* gaseous Cu(nacnac)(NH3), name: ammine(N,N'-dimethyl-2,4-pentanediiminato)copper: PBE0-D3(BJ)//ωB97X-D3(BJ) (remark: not checked against measurements; the ion is at best metastable) VDE (anion optimizes to a loose complex of fragments) 0.39 eV
* low-density amorphous structure of InGaZnO₄ at 4.75 grams per cubic centimetre, O atom (bonded to 1 In and 2 Ga; 3.75 Å from the defect) at interstitial H (charge +1; as a hydroxyl; nearest metals Zn at 2.5 Å, In at 2.6 Å, Zn at 2.6 Å, In at 2.8 Å and In at 3.0 Å): LAK on r2SCAN geometries (remark: such values missed their lab check; a learned potential made the glass) ¹⁷O quadrupolar coupling constant C_Q 4.02 MHz